Within SevenNet-l3i5+D3(BJ) (machine-learned potential), tetragonal NaMn2InTe4 [I-42m, no. 121] is found to have an average volume per atom of 33.5 Å3/atom.
Within DFT-PBEsol, InAlN2 [P3m1] (-1% biaxial strain in the (11-20) plane) is found to have a strain energy per atom of 2.622 meV/atom and a mean in-plane normal stress in the tension-positive convention of -3.117 GPa.
monoclinic ordered Sn0.5Ge0.25Si0.25 [C2/m, no. 12] (+1.5% biaxial strain parallel to (100)) was studied in GFN1-xTB (tight binding), where its strain energy per atom equals 4.380 meV/atom and its mean in-plane normal stress in the tension-positive convention equals 1.762 GPa.
monoclinic In5AlPSb5 [Cm, no. 8] (+2% [100] uniaxial strain) was studied in MACE-MPA-0 (machine-learned potential), where its strain energy per atom equals 1.398 meV/atom and its stress along the uniaxial loading direction (positive for tension) equals 0.693 GPa.